We ran r2SCAN on Al₂Mn (space group P4/mmm) (spins 120° spiral) (remark: doubtful) and found that its cell volume per atom is 16.2 Å³/atom.

We ran PBEsol on Pd₅CrP (space group P4/mmm) and found that its DOS near EF (about ±0.2 eV) is 0.746 states/eV per atom, its degree of spin polarisation around EF is 79.13 %, its largest atomic spin magnetic moment is 3.140 Bohr magnetons, its spin-orbit-induced magnetic anisotropy energy (positive for an easy axis) is -0.010 meV atom⁻¹, its Ku is -0.111 MJ/m³ and its orbital contribution to the magnetic moment of the most magnetic element is 0.007 Bohr magnetons.

When CsHSb2MoO9 (space group P21/c) is calculated with PBEsol, the Debye temperature (elastic) is 247.8 K.

We ran HSE06 on NiMn₆As₂ (space group P6̄2m) and found that its DOS near EF (about ±0.2 eV) is 0.334 states/eV per atom, its degree of spin polarisation around EF is -38.56 % and its largest atomic spin magnetic moment is 4.483 Bohr magnetons.

When Co₂BaGe (space group P6₃/mmc) is calculated with SevenNet-l3i5 (machine-learned potential) (remark: without LO-TO splitting), the top zone-centre optical mode is 296 1/cm.

We ran PBEsol on Ti4RuCo4Ni (space group P4/mmm) (-1.5% biaxial strain in the (001) plane) and found that its cell volume per atom is 12.1 Å³/atom.

When C16H10ZnN4O2 (space group P-1) (at 3 GPa) is calculated with rVV10, the lowest zone-centre optic mode frequency (negative when imaginary) is -63.88 1/cm.

When In₃Cs (space group I4̄m2) (-0.5% uniaxial strain along [001]) is calculated with HSE06, the calculated Eg is 0.23 eV.

When AlPtLaO₆ (space group P312) (-1% biaxial strain in the (10-10) plane) is calculated with r2SCAN, the c-axis lattice parameter is 5.161 Å, the calculated density is 6.595 g/cm3, the mean distance to the closest neighbouring atom is 1.956 Å, the shortest La–X distance (X in the first shell) is 2.407 Å, the longest La–neighbour distance in the first coordination sphere is 2.429 Å and the (101̄0) out-of-plane strain is 0.952 %.

We ran PET-OMat-S (machine-learned potential) on Pb3Cu2Zn2P4 (space group P-3m1) (remark: without LO-TO splitting) and found that its top zone-centre optical mode is 267 1/cm.

As measured, unstrained Ta2Sn2O7 (sukulaite, Fd-3m) has a density of 8.33 g/cm³ (synthetic). When Ta₂Sn₂O₇ (space group C2/m) (+1% biaxial strain in the (001) plane) is calculated with r2SCAN, the lattice constant a is 8.227 Å, the lattice parameter b is 6.957 Å, the c-axis lattice parameter is 5.436 Å, the calculated density is 7.606 g/cm3, the mean distance to the closest neighbouring atom is 1.949 Å and the shortest Ta–X distance (X in the first shell) is 1.880 Å.

When PbPdI₆ (space group R3̄m) (+1.5% biaxial strain in the (0001) plane, other dimensions held) is calculated with r2SCAN-L, the calculated Eg is 0.00 eV.

We ran HSE06 on Zn₄Cd₆Sr (space group P6̄m2) and found that its cell volume per atom is 21.6 Å³/atom.

When CuYF₆ (space group R3̄m) is calculated with MS-PBEl, the calculated Eg is 0.00 eV.

When ZnHg₃Se₃Te (space group Pm) is calculated with Stillinger-Weber (force field), the shear modulus (VRH average) is 20.27 GPa, the Young's modulus E in the Hill approximation is 53.97 GPa, the VRH Poisson's ratio is 0.331, the longitudinal sound velocity vl (polycrystalline) is 3.249 km s⁻¹, the polycrystalline transverse sound velocity is 1.632 km s⁻¹ and the Debye temperature (elastic) is 179.2 K.

When CuSc₃SiSe₇ (space group P6₃) is calculated with PBE0, the calculated Eg is 2.94 eV.

We ran OFR2 on CuNiZr₄ (space group I422) and found that its DOS near EF (about ±0.2 eV) is 1.055 states/eV per atom.

When FeIrNiGa (space group F-43m) is calculated with optB88-vdW (remark: doubtful: it includes the strain energy of another functional's geometry), the ΔHf is -0.19 eV atom⁻¹.

We ran PBEsol+DMFT on FeCoSi (space group P3m1) and found that its maximum PM-phase persistent d-shell moment is 2.352 Bohr magnetons and its instantaneous d-shell moment (maximum over sites) is 2.599 Bohr magnetons.

We ran PBEsol0 on In₄NaI₅ (space group R3̄m) and found that its c33 is 23.02 GPa, its c44 is 13.37 GPa, its VRH Poisson's ratio is 0.326, its longitudinal sound velocity vl (polycrystalline) is 2.350 km s⁻¹, its polycrystalline transverse sound velocity is 1.194 km s⁻¹ and its Debye temperature (elastic) is 117.5 K.

When Rb2PbTe2 (space group Ibam) is calculated with PBEsol, the cell volume per atom is 45.5 Å³/atom.

We ran SevenNet-l3i5 (machine-learned potential) on Sn₂Ge₂Si₃ (space group R3m) (+1.6% biaxial strain in the (0001) plane, other dimensions held) and found that its strain-induced change in total energy is 5.658 meV atom⁻¹ and its mean in-plane normal stress in the tension-positive convention is 2.156 GPa.

We ran PBEsol on ZrCu2Ni2In (space group P-4m2) (on the lattice of YCu2Ni2In) and found that its calculated Eg is 0.00 eV.

We ran PBEsol on CsKRbP (space group P6₃mc) and found that its lowest zone-centre optic mode frequency (negative when imaginary) is 25.84 1/cm.